DFT results

We ran r2SCAN+rVV10 on NaCl-type LaO and found that its ΔH_f is -3.1 eV/atom.

When BNZr2 (Cmcm) is calculated with r²SCAN, the ΔH_f is -1.4 eV/atom.

When BaFeGe2Mn4Sb (P4mm) is calculated with r²SCAN, the ΔH_f is -0.3 eV/atom.

When Ce12CsO24 (P2/m) is calculated with r²SCAN, the ΔH_f is -3.6 eV/atom.

When BiLi7Se2 (I4/mmm) is calculated with r²SCAN, the ΔH_f is -1.1 eV/atom.

When GeLa2S (I4_1/amd) is calculated with r²SCAN, the ΔH_f is -1.7 eV/atom.

When HfLa2O5 (Pnma) is calculated with r²SCAN, the ΔH_f is -3.8 eV/atom.

When B6Mg2NaSc2 (P-6m2) is calculated with r2SCAN+rVV10, the ΔH_f is -0.5 eV/atom.

When Au2InO4Sc (R-3m) is calculated with r2SCAN+rVV10, the ΔH_f is -1.8 eV/atom.

When ClPZn2 (P4_12_12) is calculated with HSE, the ΔH_f is -0.7 eV/atom.

We ran r²SCAN on AlCr3O6 (R-3) and found that its ΔH_f is -2.5 eV/atom.

When SrLuGaSiO6 (P21/c) is calculated with r²SCAN, the ΔH_f is -3.1 eV/atom.